Computed values

| compound | space group | system | functional | remark | result |
|---|---|---|---|---|---|
| BiSb₃Se₃Te₃ | Cm | atomically thin sheet, 2 layers | HSE06@PBE | - | calculated energy band gap 0.67 eV |
| gallium sulfide (GaS) | - | substitutional In on the Ga site in a sheet, 1 in 18 | DFT (LDA) | doubtful: it includes the strain energy of another functional's geometry | substitution energy 0.39 eV |
| aluminum silicide (Al₃Si) | P6₃/mmc | - | TPSS | - | average DOS within approximately ±0.4 eV of the Fermi level 0.438 states/eV per atom |
| titanium molybdenum silicide (TiMoSi₂) | Pmn2₁ | neutral antisite Si on the Ti sublattice, 32-atom cell, from the pure elements | DFT-PBEsol | doubtful: it includes the strain energy of another functional's geometry | formation energy 3.57 eV |
| zirconium titanium silicide (ZrTi₃Si₄) | Pm | substitutional Sc on the Zr site, under -2.4% of biaxial strain in the (100) plane (on the ordered crystal's own axes), 1 in 4 | DFT (LDA) | - | average DOS within approximately ±0.4 eV of the Fermi level 0.402 states/eV per atom |
| chalcopyrite MgSiAs2 | I-42d | - | r2SCAN+rVV10 | - | mean atomic volume 23.2 Å³/atom |
| B₄N₃P | Cm | substitutional Si on the N site (site 2 of 3), 1 in 12 | DFT-PBE | - | calculated widest gap in the density of states around E_F 0.711 eV; calculated E_gap (HOMO-LUMO) 0.000 eV |
| scandium indium zirconium nitride (ScInZr₂N₄) | R3m | neutral antisite In on the Zr sublattice (site 1 of 2), 32-atom cell | DFT (LDA) | - | average DOS within approximately ±0.4 eV of the Fermi level 0.179 states/eV per atom |